Calculated properties

Formula, Space group, System, Functional, Remark, Result
TiCoPtZn, F-43m, -, PBEsol, not the ground state, lowest optical phonon at the zone centre (negative if imaginary) 160.8 cm⁻¹
MnAl3, P42/mnm, biaxially strained by +1.6% in the (001) plane, PET-OMat-S (machine-learned potential), -, volume 16.4 Å³ per atom
dilithium cyanamide, I4/mmm, biaxially strained by +1% in the (001) plane, optB88-vdW, -, electron effective mass 0.85 electron masses
CaAs, P-62m, -, HSE06, -, calculated band gap 0.38 eV